Computed values

r2SCAN run on (100) orthorhombic Pd2InSb surface in Pmn2_1, 3.9 Å thick film finished: electronic density of states near the Fermi level (within about 0.2 eV) = 0.654 states/eV per atom
HSE06 run on cubic aluminum nitride (AlN) in F-43m, (110) surface, 15.5 Å thick film finished: E_vac − E_VBM = 6.49 eV; vs measured: AlN (P63mc): ionisation energy 9.5 eV (air-exposed epitaxial film, unchanged after sputter and anneal, synchrotron ARUPS)
PBEsol run on (100) orthorhombic TaV surface in Cmmm, 4.8 Å thick film finished: calculated band gap = 0.00 eV
PBEsol run on (11-20) rhombohedral Ti2CO surface in R-3m, 9.0 Å thick film finished: surface energy γ = 2.83 J m-2
LDA run on monoclinic PtPdTe4 in C2/m (remark: doubtful: it includes the strain energy of another functional's geometry) finished: E_form = -0.29 eV per atom
r2SCAN run on rutile GeO2 in P42/mnm, (101) surface, 9.7 Å film finished: mean distance to the closest neighbouring atom = 1.814 angstrom, film thickness t from the outermost nuclear positions = 8.984 angstrom, shortest interatomic distance = 1.756 angstrom
r²SCAN+rVV10 run on orthorhombic Rb2SnBr3Cl3 in Fmm2, neutral Cl_i center, 36-atom supercell finished: total magnetic moment per cell = 1 μ_B, largest atomic spin magnetic moment = 0.470 μ_B
PBEsol run on (10-10) hexagonal ordered ZnS0.5Se0.5 surface in P6_3mc, 6.7 Å thick film finished: E_vac − E_VBM = 5.59 eV
B3LYP run on LiBr in I4/mmm, neutral H interstitial, under +2% of biaxial strain in the (001) plane, 32-atom cell finished: calculated E_gap (HOMO-LUMO) = 3.166 eV, total magnetic moment per cell = 1 μ_B, largest atomic spin magnetic moment = 0.323 μ_B
PBE+D3(BJ) run on monoclinic YNbSe4 in P2/m, 2D form, thickness of 2 layers finished: mean distance to the closest neighbouring atom = 2.626 angstrom, thickness d from the bottommost to the topmost atom = 9.180 angstrom, avg. interlayer spacing = 5.940 angstrom
rev-vdW-DF2 run on WSSe in P-6m2, neutral W vacancy (next to 6 S), 24-atom cell, from the pure elements finished: E_f = 6.06 eV
LDA+U run on orthorhombic MgCdZnTe3 in Imm2 finished: conduction-band effective mass = 0.11 mₑ
MACE-MPA-0 (machine-learned potential) run on monoclinic GeSi2 in C2/m, neutral V_Si center (next to 2 Ge and 2 Si), 36-atom cell, Ge-rich growth conditions finished: E_f = 2.32 eV
PBEsol run on TiNiSi2, thin film exposing the (100) face, roughly 8 angstroms thick, using the ordered phase's crystallographic axes finished: work function Φ = 4.35 eV
r2SCAN run on zinc-blende AlAs in F-43m, (110) surface, 10.1 Å film finished: mean distance to the closest neighbouring atom = 2.437 angstrom, film thickness t from the outermost nuclear positions = 8.443 angstrom, shortest interatomic distance = 2.415 angstrom
PBE run on wurtzite aluminum phosphide in P6_3mc, As_P center, site fraction 1/18 finished: unit cell dimension a = 3.896 angstrom, c = 6.389 angstrom, ⟨d⟩ from the doped site to its 4 NNs = 2.452 angstrom, lattice volume change on a per-atom basis = 0.662 %